Calculated properties

DFT (r2SCAN) run on a-InGaZnO (In:Ga:Zn = 1:3:6), O atom (neighbours Zn at 1.95 Å (which has 4 O), Zn at 2.00 Å (4 O), Zn at 2.11 Å (4 O), In at 2.52 Å (4 O); 4.33 Å from the defect) at an O vacancy holding one H (charge 0; as H on metal; the missing O was bonded to 1 In, 1 Ga and 2 Zn; nearest metals Ga at 1.9 Å, Zn at 2.0 Å, Zn at 2.3 Å, In at 2.8 Å and Ga at 3.6 Å) (remark: not checked against measurements; a learned potential made the glass; it may ionize in a larger cell; this form is never the stable one in HSE06) finished: isotropic hyperfine interaction constant of the ¹⁷O nucleus = -147 MHz, smallest-magnitude principal value of the ¹⁷O hyperfine tensor = -134 MHz, intermediate-magnitude principal component of the oxygen-17 hyperfine interaction = -134 MHz, ¹⁷O HFC tensor principal value of greatest magnitude = -174 MHz
HSE06 ΔSCF on r2SCAN+rVV10 geometries run on bare diamond(100) with an (2×1) reconstruction of symmetric dimers, O atom (bonded to H and C; donating an H bond to O) of intact adsorbed acetylacetone (enol), areal coverage of 0.99 per square nanometer (remark: at best metastable, as a reacted form is lower) finished: O 1s BE (vs. E_vac of the adsorbate-free surface, one-point calibration to experiment) = 537.38 eV
DFT (r2SCAN) run on zinc blende ZnO with Sc on 12.5% of the cation sites and compensating vacancies on 6.25% of the cation sites, stress-free, one quasi-random Zn39Sc6O48 cell finished: lattice parameter a = 4.548 Å
B2GP-PLYP-D3(BJ)//ωB97X-D3(BJ) run on gas-phase ion-pair formation e⁻ + Cu(NMe2) → Cu⁻ + NMe2⁺ (rearranged) + e⁻ (remark: not checked against measurements) finished: 0 K thermochemical threshold energy = 6.59 eV
DFT (r2SCAN) run on rhombohedral LaAlO3, nearest-neighbor Mg_Al–Sr_La pair, charge-state-specific ground-state geometry (remark: rough, as the host's stress is far from linear; the pair may not be bound; not checked against measurements) finished: relaxation volume (charge state -2, electron reservoir at the VBM) = 7.9 Å^3, V_rel (q = -2, E_F = CBM) = 9.8 Å^3, dΔE_f/dε for (001) in-plane biaxial strain (positive in tension), q = -2, ε_F = 0 at the VBM = -140 meV/%, minimum ∂E_form/∂ε over orientations, uniaxial tension along [100] with lateral relaxation, charge state -2, Fermi level at E_v = -40 meV/%, max. dE_f/dε over orientations (uniaxial stress ∥ [100], tensile ε > 0, q = -2, E_F = E_VBM) = -24 meV/%
harmonic transition-state theory on optB88-vdW//rev-vdW-DF2 run on reaction Si2H6(a) + F(a) → SiH3SiH2(a) + HF(a) on Si-terminated (111) C54-TiSi2 precovered to 15.4 F per nm², lateral cell area: 1.36 nm² (remark: the same calculation in rev-vdW-DF2 missed its lab check on clean surfaces' barriers; the surface itself rearranges; the layer rearranges into a lower form than its reference; it may split as it lands; an adsorbed state may be short-lived; the layer has a lower arrangement that the search missed; may include a further rebuilding of the surface) finished: log10 of the forward rate constant in site⁻¹ s⁻¹ at 200 °C and unit coverages = -12.3, log10 of the forward rate constant in site⁻¹ s⁻¹ at 300 °C and unit coverages = -8.2, log10 of the forward rate constant in site⁻¹ s⁻¹ at 400 °C and unit coverages = -5.3
DFT (PBEsol) run on Fe/Ti(0001) (single adatom, B step, triangular microfacet) (remark: the adatom is metastable, as it's lower once it enters or rearranges the surface; functionals disagree on its spin) finished: distance to the nearest Ti atom at the step's foot = 2.08 Å, magnitude of the Hirshfeld-partitioned spin moment at the step foot = 0.00 Bohr magnetons
r2SCAN+rVV10//rev-vdW-DF2 run on SiH(CH3)3* → Si(CH3)3* + H* on Ir(111) precovered with 7.8 Si/nm², lateral cell area: 1.03 nm² (remark: the same calculation in rev-vdW-DF2 missed its lab check on clean surfaces' barriers) finished: forward activation barrier from the adsorbed reactant = 0.17 eV, TS energy vs. gas-phase reactant = -0.26 eV
rev-vdW-DF2 run on RhF6* dissociation to RhF5* + F* on F/Rh(111) with an initial coverage of 9.9 F atoms/nm², lateral cell area: 1.01 nm² (remark: this method missed its lab check on clean surfaces' barriers) finished: forward activation barrier from the adsorbed reactant = 1.31 eV
hybrid DFT (HSE06) run on monoclinic ZrO2 (P21/c), Ga on Zr's site, charge +1, spin 1, about C1 symmetry, nucleus: O with 1 Ga at 1.89 Å and 2 Zr at 2.14 to 2.15 Å, 2.62 Å from the atom with the most spin (remark: a lower, rearranged state exists) finished: p-orbital spin population in the atom's PAW sphere = 0.066 electrons
DFT-LDA run on HfO2:Al,Gd (P21/c monoclinic), Al on 6.25% and Gd on 6.25% of cation sites, compensating vacancies on 3.12% of O sites, zero pressure, one Hf28Al2Gd2O62 SQS (remark: not checked against measurements) finished: one third of the trace of the optical dielectric tensor = 4.79
r2SCAN with semicore states run on amorphous In2O3, O atom (bonded to 3 In at 2.07 to 2.11 Å) (the higher in coupling of 2 such), defect-free, quenched sample 7 (remark: such values missed their lab check; a learned potential made the glass) finished: NQCC C_Q for ¹⁷O = 4.79 MHz
HSE06 (relaxed in HSE06) + transition-state theory with r2SCAN prefactors run on H_i in a-In-Sn-Zn-O (In:Sn:Zn = 4:1:1), mean over samples (remark: a learned potential made the glass; the activation energy is too high, to judge by measurements on In-Ga-Zn oxides) finished: base-10 logarithm of the defect diffusivity in cm²/s at 100 °C in the +1 charge state = -17.5, base-10 logarithm of the defect diffusivity in cm²/s at 200 °C in the +1 charge state = -14.0, base-10 logarithm of the defect diffusivity in cm²/s at 300 °C in the +1 charge state = -11.8, base-10 logarithm of the defect diffusivity in cm²/s at 400 °C in the +1 charge state = -10.2
r2SCAN molecular dynamics run on initially adsorbate-free Cu(111) slab with Br added at an areal density of 6.1 nm⁻², recoil ejection of CuBr from the surface, whole CuBr group kicked away from the surface along its normal, ligands shared with neighbours included, 9 Cu-Cu and 2 Br-Cu surface bonds, Cu 2.03 Å below the topmost atom, 0.66 nm² slab cell at 0 K, single trajectory, 6.232 eV recoil finished: peak restoring force on the CuBr group = 1.65 eV/Å, CuBr displacement along the outward normal at peak force = 0.500 Å, ejection angle from the surface normal as the CuBr clears the surface = 35 degrees, parallel kinetic energy E_∥ of CuBr on clearing the surface = 0.23 eV, kinetic part of the CuBr rovibrational energy at escape = 0.04 eV, total kinetic energy of the slab atoms at the moment the CuBr comes clear = 0.56 eV
RPBE//r2SCAN+rVV10 run on fluorinated α-phase Al2O3(0001) with 15.3 F per square nanometre, ligand transfer F* + AlCl2(CH3) → Cl* + AlFCl(CH3), which hands Cl to a top Al atom (originally bonded to 3 O and 3 F), A = 1.37 nm² per surface cell (remark: not checked against measurements) finished: adsorption energy of the unreacted molecule (negative = exothermic) = 0.24 eV, net reaction energy including product desorption, relative to the separated reactants, for the lowest-energy surface form found = 1.07 eV
r2SCAN+rVV10 on rev-vdW-DF2 geometries run on bare wurtzite ZnO(10-10), ordered monolayer of the carboxylic acid C5H10O2 (R-COOH → RCOO* + H*, R = butyl, H* on a surface anion), packing density 4.47 molecules/nm², 3 per supercell (remark: this kind of calculation missed its lab check; such changes were mostly too negative) finished: coating-induced vacuum level shift without band bending = -0.54 eV
rev-vdW-DF2//r2SCAN+rVV10 run on Cl/4H-SiC(11-20) at 18.6 Cl per nm², starting from the bare surface, removal of one surface atom as SiCl4(g), A = 1.07 nm² per surface cell (remark: not checked against measurements; a rebuilt layer, which a real surface needn't reach; an upper bound) finished: minimum removal energy over the sites sampled, any ligands coming from the surface = -0.66 eV
harmonic transition-state theory on RPBE//rev-vdW-DF2 run on the reaction Al(CH3)3F* → Al(CH3)2F* + CH3* on Al/Ru-terminated RuAl(110) finished: log10(k_rev/s⁻¹) at 300 °C, per site at unit coverages = 4.4
r2SCAN + T-matrix and Boltzmann transport run on GaN, Cr_Ga, 1×10^20 uncharged defects per cm³, each with 3 unpaired electrons (remark: this method missed its lab check; leaves out scattering by the defect's spin or reorientation) finished: lattice thermal conductivity perpendicular to the c axis at 300 K = 122 W/m-K, phonon thermal conductivity parallel to the c-axis at T = 300 K = 139 W/m-K
DD-PBE0 on HSE06 geometries run on GaAs, nearest-neighbor O_As–Si_As pair, charge -1, spin 1/2, about C1 symmetry, nucleus: Ga with 4 As at 2.45 to 2.46 Å, 4.05 Å from the atom with the most spin, the lower in isotropic coupling's size of 2 such (remark: this charge is never the stable one; the isotropic part lacks core polarization) finished: isotropic hyperfine parameter a(⁶⁹Ga) = 107 MHz, anisotropic part (A∥ − a_iso)/2 of the ⁶⁹Ga hyperfine interaction = 5.26 MHz
HSE06 (relaxed in HSE06) run on interstitial O in a-InGaZnO4 cooled at a rate of 270 K ps⁻¹, at a site where it rests at charge 0 as a peroxide ion, with O bonded to Zn at 2.01 Å, Zn at 2.05 Å, In at 2.34 Å, and O bonded to Zn at 2.06 Å, Ga at 2.14 Å (remark: a learned potential made the glass; not checked against measurements, and a related check on crystals missed; the RPA puts such levels lower in energy; one site in one model; includes a lasting rearrangement of the glass) finished: (0/2−) thermodynamic transition level below the conduction band edge = 1.04 eV
LAK on r2SCAN geometries run on amorphous In-Ga-O with In:Ga = 2:1, O atom (of a hydroxyl; neighbours Ga at 1.99 Å (which has 5 O), Ga at 2.01 Å (6 O), In at 2.31 Å (6 O); H at 1.022 Å; 1.02 Å from the defect) at interstitial H (charge +1; as a hydroxyl; nearest metals Ga at 2.4 Å, Ga at 2.4 Å, Ga at 2.4 Å, In at 2.8 Å and In at 2.9 Å) (remark: such values missed their lab check; a learned potential made the glass; the sign means little, as η is near 1) finished: NQCC C_Q for ¹⁷O = -3.25 MHz, quadrupolar asymmetry parameter η_Q = 0.89
harmonic transition-state theory on optB88-vdW//rev-vdW-DF2 run on reaction SiH3Cl* → SiH3* + Cl* on Si-terminated MnP-type RhSi(011) (axes b < a < c) precovered with 4.4 PF3 per nm², lateral cell area: 1.58 nm² (remark: the same calculation in rev-vdW-DF2 missed its lab check on clean surfaces' barriers; an adsorbed state may be short-lived) finished: log10 of the forward rate constant in s⁻¹ at 200 °C = -4.0, log10 of the forward rate constant in s⁻¹ at 300 °C = -1.4, log10 of the forward rate constant in s⁻¹ at 400 °C = 0.4
DFT (r2SCAN) run on hexagonal La2O3 (P-3m1), Y on La's site next to a vacancy of O, charge -2, on the O site with 6 La at 2.73 Å (remark: leaves out electrons in basins with no nucleus) finished: q_Bader(La) for one atom 4.3 Å from the defect center (higher of 2 distinct values at this distance) = 2.06 e, net atomic charge from Bader analysis for one O atom 4.3 Å from the center of the defect = -1.38 e, q_Bader(La) for one atom 5.0 Å from the defect center (lower of 2 distinct values at this distance) = 1.95 e, q_Bader(La) for one atom 5.0 Å from the defect center (higher of 2 distinct values at this distance) = 2.06 e
ωB97X-D3(BJ) run on transition state of the gas-phase oxidative addition Rh(C2H4)(acac) + CH4 → RhH(C2H4)(acac)(CH3), singlet path; acac: acetylacetonate finished: imaginary-mode wavenumber (magnitude) = 303 cm⁻¹, Σq_Hirshfeld (atoms of reactant 1) = 0.10 e
collision-limit rate theory on PW6B95-D3(BJ)//ωB97X-D3(BJ) run on homogeneous gas-phase protolytic reaction between MoO(NH2)3Cl and NH3 producing MoO(NH2)4 and HCl (remark: the same calculation in ωB97M-V missed its lab check on rates; no saddle was found, and the real rate may be far lower) finished: decadic logarithm of an upper limit on the reaction rate constant in cm³ per molecule per second at 100 °C in the high-pressure limit = -23.6, decadic logarithm of an upper limit on the reaction rate constant in cm³ per molecule per second at 200 °C in the high-pressure limit = -20.6, decadic logarithm of an upper limit on the reaction rate constant in cm³ per molecule per second at 300 °C in the high-pressure limit = -18.5, decadic logarithm of an upper limit on the reaction rate constant in cm³ per molecule per second at 400 °C in the high-pressure limit = -17.1
LAK on r2SCAN geometries run on a-InGaZnO (In:Ga:Zn = 5:1:6), In atom (bonded to 5 O at 2.05 to 2.35 Å), pristine structure from quench run 5 (remark: such values missed their lab check, which had only other elements; a learned potential made the glass) finished: ¹¹⁵In quadrupolar coupling constant C_Q = -225 MHz
TASK run on Si dangling bond (backed by two N and one O) with added S near the interface of SiO2 on Si3N4, 0.7 Å from interface 2 on the amorphous Si3N4 side (remark: one site in one model; a lower structure may be missing; the same calculation in HSE06 missed its lab check) finished: E_t − E_v (0/-1), a-Si3N4 = 1.01 eV
r2SCAN+rVV10 on rescaled PBEsol geometries run on NiSi2, (375)-oriented surface, fluorite structure, unreconstructed, vicinal to (111), terraces terminated by a complete Si-Ni-Si trilayer, most stable edge termination in PBEsol at mid-range chemical potentials, lowest-coordinated atom 5-fold Si, Si excess of 1 per period relative to bulk plus terraces (remark: not checked against measurements) finished: electron work function = 4.83 eV
hybrid DFT (HSE06) run on corundum-type Ga2O3, Cd_Ga, Δμ_i = 0 for all elements, relative to the elemental phases (remark: not checked against measurements) finished: formation energy with the Fermi level at midgap = 3.77 eV, energetically most favorable charge state, Fermi level halfway between VBM and CBM = -1 e, ΔE_f(q = -1) with the Fermi energy at the VBM = 6.09 eV
harmonic transition-state theory on r2SCAN+rVV10//rev-vdW-DF2 run on reaction Pt(CH3)3(Cp)* → Pt(CH3)2(Cp)* + CH3* on Si-terminated PtSi(011) (axes b < a < c) precovered with 5.7 Cl per nm², lateral cell area: 1.58 nm² (remark: the same calculation in rev-vdW-DF2 missed its lab check on clean surfaces' barriers; the surface itself rearranges; may be too fast, as any rise to the separated fragments isn't counted) finished: log10 of the forward rate constant in s⁻¹ at 200 °C = 0.1, log10 of the forward rate constant in s⁻¹ at 300 °C = 2.1, log10 of the forward rate constant in s⁻¹ at 400 °C = 3.5, log10 of the reactive sticking coefficient at 300 °C, neglecting site blocking by the layer = -11.8
r2SCAN-D4/SMD//B3LYP-D4 run on the aqueous cleavage of the Si-Ge bond of Si(GeH3)2(OH)-GeH3 (a cluster model of SiGe) by water (helped by NH3), 3 further explicit waters, etchant at 1 mol/L, direct path with no adduct (remark: this method missed its lab check) finished: Gibbs energy change ΔG for forming the prereaction complex from the separated reactants at 25 °C = 3.5 kJ/mol, Gibbs free energy of the first transition state (Si–O formation, Si–Ge cleavage and H transfer) relative to the separated reactants at 25 °C = 44.4 kJ/mol, Gibbs energy with respect to the infinitely separated reactants of the intermediate with the bond cleaved and a new group attached to the centre at 25 °C = 13.3 kJ/mol, ΔG‡(TS2, H transfer) measured from the separated reactants at 25 °C = 14.0 kJ/mol, free energy of the product complex with respect to the isolated reactants at 25 °C = -65.3 kJ/mol